At the LAK on r2SCAN geometries level, Ge-substituted InAlP₂ (P-4m2, 12.5% of the Al sublattice, dopant concentration 1.4×10²¹ cm⁻³) (ordered alloy, neutral dopants in a periodic supercell, undoped r2SCAN lattice parameters, without SOC) (remark: not checked against measurements) shows a calculated mean in-gap impurity-band position ⟨E_IB⟩ − E_VBM (minority spin) of 2.24 eV, a calculated minimum energy E_min of the impurity-derived minority-spin gap states (vs. VBM) of 1.92 eV, a calculated top of the minority-spin in-gap impurity band relative to the VBM of 2.36 eV, a fractional occupancy of the in-gap impurity band in the minority-spin channel of 1 %, a Ge contribution to the minority-spin impurity band in the band gap of 28 % and a weight on the first coordination shell of Ge of the minority-spin impurity band (IB) within the bandgap of 41 %.

According to LAK on r2SCAN geometries, AlSb (F-43m) with C on 3.12% of the Al sites (5.4×10²⁰ cm⁻³) (periodic array of neutral dopants, at the undoped r2SCAN+rVV10 lattice, no spin-orbit coupling) (remark: not checked against measurements) has a calculated mean in-gap impurity-band position ⟨E_IB⟩ − E_VBM (minority spin) of 0.95 eV, a calculated minimum energy E_min of the impurity-derived minority-spin gap states (vs. VBM) of 0.58 eV, a calculated top of the minority-spin in-gap impurity band relative to the VBM of 1.05 eV, a fractional occupancy of the in-gap impurity band in the minority-spin channel of 6 %, a C contribution to the minority-spin impurity band in the band gap of 16 % and a weight on the first coordination shell of C of the minority-spin impurity band (IB) within the bandgap of 47 %.

According to r2SCAN, 3C-SiC (F-43m) with O on 3.12% of the Si sites (1.5×10²¹ cm⁻³) (periodic array of neutral dopants, at the undoped r2SCAN lattice, site symmetry mm2, no spin-orbit coupling) (remark: not checked against measurements) has a calculated mean in-gap impurity-band position ⟨E_IB⟩ − E_VBM (minority spin) of 1.66 eV, a calculated minimum energy E_min of the impurity-derived minority-spin gap states (vs. VBM) of 1.39 eV, a calculated top of the minority-spin in-gap impurity band relative to the VBM of 1.78 eV, a fractional occupancy of the in-gap impurity band in the minority-spin channel of 0.0 %, an O contribution to the minority-spin impurity band in the band gap of 9 % and a weight on the first coordination shell of O of the minority-spin impurity band (IB) within the bandgap of 44 %.

At the TASK on r2SCAN geometries level, cubic BN (F-43m) with Mg/(Mg+B) = 1.56% (1.3×10²¹ cm⁻³) (periodically repeated neutral dopants, lattice constants fixed at the undoped r2SCAN values, no SOC) (remark: not checked against measurements; its carriers are neither clearly free nor bound; the valence band edge is ill-defined) shows a calculated mean in-gap impurity-band position ⟨E_IB⟩ − E_VBM (minority spin) of 0.14 eV, a calculated minimum energy E_min of the impurity-derived minority-spin gap states (vs. VBM) of 0.04 eV, a calculated top of the minority-spin in-gap impurity band relative to the VBM of 0.26 eV, a fractional occupancy of the in-gap impurity band in the minority-spin channel of 52 %, a Mg contribution to the minority-spin impurity band in the band gap of 4 % and a weight on the first coordination shell of Mg of the minority-spin impurity band (IB) within the bandgap of 37 %.

At the r2SCAN level, GaAlAs2 (P-4m2) with C on 6.25% of the Ga sites (6.8×10²⁰ cm⁻³) (ordered alloy, periodic array of neutral dopants, at the undoped r2SCAN lattice, no spin-orbit coupling) (remark: not checked against measurements) shows a calculated mean in-gap impurity-band position ⟨E_IB⟩ − E_VBM (minority spin) of 1.17 eV, a calculated minimum energy E_min of the impurity-derived minority-spin gap states (vs. VBM) of 0.62 eV, a calculated top of the minority-spin in-gap impurity band relative to the VBM of 1.33 eV, a fractional occupancy of the in-gap impurity band in the minority-spin channel of 27 %, a C contribution to the minority-spin impurity band in the band gap of 20 % and a weight on the first coordination shell of C of the minority-spin impurity band (IB) within the bandgap of 33 %.

According to TASK on r2SCAN geometries, zinc-doped silicon (Fd-3m) with a substitutional dopant concentration of 3.9×10²⁰ cm⁻³ (0.781 at.%) (periodically repeated neutral dopants, lattice constants fixed at the undoped r2SCAN values, no SOC) (remark: not checked against measurements; its carriers are neither clearly free nor bound; the valence band edge is ill-defined) has a calculated mean in-gap impurity-band position ⟨E_IB⟩ − E_VBM (minority spin) of 0.12 eV, a calculated minimum energy E_min of the impurity-derived minority-spin gap states (vs. VBM) of 0.02 eV, a calculated top of the minority-spin in-gap impurity band relative to the VBM of 0.26 eV, a fractional occupancy of the in-gap impurity band in the minority-spin channel of 30 %, a Zn contribution to the minority-spin impurity band in the band gap of 12 % and a weight on the first coordination shell of Zn of the minority-spin impurity band (IB) within the bandgap of 22 %.